First-principles data

formula; symmetry; system; functional; average volume per atom [Å^3/atom]
AlAs3In6P4; R3m, No. 160; +1% strain applied along the [0001] axis; GFN1-xTB (tight binding); 26.3